When the TS2 structure on the Si–O cleavage pathway of Si(OH)3-OSi(OSiH3)3 (a molecular model of SiO2) reacting with H3PO4 in water (3 further explicit waters, etchant at 1 mol/L, associative path; at this point: H transfer) is calculated with ωB97M-V/SMD//B3LYP-D4, the WBI of the Si–O bond to the leaving group is 0.43, the IAO partial charge of the central Si is 1.87 e and the IAO atomic charge on the departing O atom is -0.91 e.